Computed values

Task: estimate the RPBE result for Cu substituting for Ru at the Σ3 (112)[1-10] symmetric tilt grain boundary in CsCl-type RuAl (1.15 solute atoms per nm²) (remark: not checked against measurements).
Answer: minimum E_seg with respect to an equivalent bulk RuAl site (negative if bound) -0.13 eV